Computed values

Formula, Case, Theory, Remark, Result
"SH/H-terminated Ge(100)-(2×1), one SH and one H per dimer, with the SH groups all on one side of the row", "etch step (*Ge)2(*GeH)Ge(SH) + HCl(g) → (*Ge)2GeCl(SH) + *GeH2 (HCl breaking the Ge-Ge dimer bond), site Ge starting with bonds to S at 2.26 Å and to Ge at 2.45, 2.46, 2.50 Å, 1.28 nm² cell", HSE06-D3(BJ)//r2SCAN+rVV10, r2SCAN+rVV10 missed its lab check on barriers; a lower path may exist, activation barrier (from the adsorbed state) 1.49 eV; transition-state energy (relative to the separated reactants) 1.15 eV; reverse barrier 1.59 eV
amorphous SiO2 with 4.1 OH per nm², "etch step (*O)3SiF + HF(g) + NH3(g) → (*O)2SiF2 + *OH + NH3(g) (HF breaking the Si-O back bond, with NH3 as the proton's relay), at a site where one Si atom starts bonded to F at 1.59, O at 1.60, O at 1.63, O at 1.63 Å, 1.45 nm² cell", HSE06-D3(BJ)//r2SCAN+rVV10, "r2SCAN+rVV10 missed its lab check on barriers; one patch of a glass that a learned potential made; one site of one small amorphous model; the reference surface relaxed to a lower form; the surface is metastable, as it has a lower form", activation barrier (from the adsorbed state) 0.65 eV; transition-state energy (relative to the separated reactants) -0.98 eV; reverse barrier (from the adsorbed products) 0.69 eV
"hydroxylated α-Al2O3(0001), with 15.3 bridging OH per nm²", "reaction O-AlMeCl* + N2O → O-AlCl(OMe)* + N2 (oxidant's insertion; following O-H* + AlMe2Cl → O-AlMeCl* + CH4; the grafted Al is bonded to one O and two OH of the surface), 1.37 nm² cell", RPBE//r2SCAN+rVV10, not checked against measurements, "activation barrier (from the adsorbed state) 1.81 eV; transition-state energy (relative to the separated reactants) 1.89 eV; reverse barrier (from the adsorbed products) 4.93 eV; overall barrier (largest rise from any state to a later one, desorption included) 1.89 eV"
β-Si3N4(0001) surface with 6.0 NH2/nm² and 6.0 NH/nm², "reaction N-H* + Sn(iPr)(NMe2)3 → N-Sn(iPr)(NMe2)2* + HNMe2 (first ligand exchange), simulation cell of area 1.50 nm²", HSE06-D3(BJ)//r2SCAN+rVV10, r2SCAN+rVV10 missed its lab check on barriers, activation barrier (from the adsorbed state) 1.12 eV; transition-state energy (relative to the separated reactants) 0.16 eV; reverse barrier (from the adsorbed products) 0.33 eV
hydrogen-terminated silicon (110) with one Si-H bond per top-layer atom, "etch step (*Si)(*SiH)2SiCl + HF(g) → (*Si)(*SiH)SiClF + *SiH2 (HF breaking the Si-Si chain bond), in-plane cell area of 1.25 nm²", RPBE//r2SCAN+rVV10, r2SCAN+rVV10 missed its lab check on barriers, activation barrier (from the adsorbed state) 2.30 eV; transition-state energy (relative to the separated reactants) 2.22 eV; reverse barrier 1.43 eV